Simulation summary

Compound & Space group & Functional & Formation enthalpy [eV per atom] \\
\hline
CdSn2As2 & R-3m & r²SCAN & -0.1 \\
orthorhombic Al₂IrRu₂Ti & Cmmm, orthorhombic & PET-OMat-S (machine-learned potential) & -0.8 \\
tetragonal AlHfInTa & P4mm, tetragonal & HSE06 & -0.2 \\
NaRhGa & P4/nmm & HSE06 & -0.5 \\